C49-TiSi2, (110) top surface, current in that plane and perpendicular to [001], single crystal with fully diffuse surfaces; r²SCAN + a Boltzmann size-effect model (remark: not checked against measurements; its bulk resistivity comes from a calculation that missed its lab check); electrical resistivity as a 5 nm thin film at 295 K: 75.8 micro-ohm cm; electrical resistivity as a 10 nm thin film at 295 K: 56.6 micro-ohm cm; electrical resistivity as a 20 nm thin film at 295 K: 46.0 micro-ohm cm
NbRh (space group Pmma), (111) top surface, current along [01-1], single crystal with fully diffuse surfaces; PBEsol + a Boltzmann size-effect model (remark: not checked against measurements; its bulk resistivity comes from a calculation that missed its lab check; the lattice has imaginary phonons at 295 K in one or more functionals); electrical resistivity as a 5 nm thin film at 295 K: 35.4 micro-ohm cm; electrical resistivity as a 10 nm thin film at 295 K: 31.0 micro-ohm cm; electrical resistivity as a 20 nm thin film at 295 K: 28.9 micro-ohm cm